HSE06 gives the (111) twin interface in monoclinic ZrO2 (remark: not checked against measurements) a grain-boundary energy, γ_GB of 0.998 J/m^2.

r²SCAN predicts that the Σ51 (117)[1-10] symmetric tilt grain boundary in bcc W (remark: this method missed its lab check) has a grain-boundary energy, γ_GB of 2.702 J/m^2 and a V_exc/A of 0.32 Å.

PBEsol predicts that the Σ9 (110) twist grain boundary in fcc Al (remark: the same calculation in r2SCAN missed its lab check) has a grain-boundary energy, γ_GB of 0.634 J/m^2.

PBEsol predicts that the Σ17 (530)[001] symmetric tilt grain boundary in bcc Mo (remark: the same calculation in r2SCAN missed its lab check) has a grain-boundary energy, γ_GB of 1.990 J/m^2.

r²SCAN predicts that the θ-CuAl2 (-2 0 1)/(-9 1 2) 45° asymmetric GB (remark: not checked against measurements) has a grain-boundary energy γ_GB of 0.48 J/m^2.

r²SCAN predicts that the Σ77 (8-23)[11-2] symmetric tilt grain boundary in CsCl-type NiAl (remark: not checked against measurements) has a grain-boundary energy γ_GB of 1.3 J/m^2 and an excess volume divided by interface area, δV of 0.36 Å.

RPBE predicts that the Σ29 (423)[11-2] symmetrical tilt grain boundary in face-centered cubic rhodium (remark: the same calculation in r2SCAN missed its lab check) has a grain-boundary energy, γ_GB of 1.224 J/m^2.

PBEsol gives the Σ3 (22-1)/(001)[1-10] asymmetric tilt grain boundary in CsCl-type IrAl (remark: not checked against measurements) a grain-boundary energy, γ_GB of 1.038 J/m^2.

PBEsol predicts that the Σ11 (77-1)/(-5-57)[1-10] asymmetric tilt grain boundary in diamond-cubic C (remark: not checked against measurements; a lower structure may exist) has a grain-boundary energy, γ_GB of 3.255 J/m^2.

PBEsol predicts that the Σ19 (331)[1-10] symmetric tilt grain boundary in rock-salt MgO (remark: not checked against measurements) has a grain-boundary energy, γ_GB of 2.135 J/m^2.

r²SCAN gives a Σ = 13, (320)[001] symmetrical tilt boundary in f.c.c. Ag (remark: this method missed its lab check) a grain-boundary energy, γ_GB of 0.490 J/m^2 and a V_exc/A of 0.26 Å.

PBEsol predicts that the (105)[010] symmetric tilt boundary of C11b-MoSi2 (remark: not checked against measurements) has a grain-boundary energy, γ_GB of 1.645 J/m^2.

HSE06 gives the Σ51 (117)[1-10] symmetric tilt grain boundary in diamond-cubic Ge (remark: not checked against measurements; may depend on the cell's size) a grain-boundary energy, γ_GB of 0.509 J/m^2.

RPBE gives the Σ3 (11-1)/(-1-15)[1-10] asymmetric tilt grain boundary in fcc Au (remark: the same calculation in r2SCAN missed its lab check; a lower structure may exist) a grain-boundary energy, γ_GB of 0.244 J/m^2.

r²SCAN predicts that the Σ3 (22-1)/(001)[1-10] asymmetric tilt grain boundary in fcc Cu (remark: this method missed its lab check) has a grain-boundary energy, γ_GB of 0.639 J/m^2 and a V_exc/A of 0.16 Å.

RPBE predicts that the Σ7 (0001) twist grain boundary in hcp Re (remark: the same calculation in r2SCAN missed its lab check) has a grain-boundary energy, γ_GB of 0.854 J/m^2.